Compound  System  Theory  Remark  ¹⁷O NMR quadrupolar coupling parameter C_Q [MHz]  EFG asymmetry parameter η
amorphous InGaZnO4 with a low mass density of 4.75 g cm⁻³  O atom (of a hydroxyl; neighbours Ga at 1.89 Å (which has 4 O), Zn at 2.02 Å (4 O); H at 0.966 Å; 0.97 Å from the defect) at an O vacancy holding two H (charge +2; as one H on metal and a hydroxyl; the missing O was bonded to 2 In and 1 Zn; nearest metals In at 2.0 Å, Zn at 2.5 Å, Zn at 2.8 Å, Zn at 3.7 Å and Ga at 4.0 Å)  HSE06 on r2SCAN geometries  such values missed their lab check; a learned potential made the glass; includes a lasting rearrangement of the glass  -7.13  0.68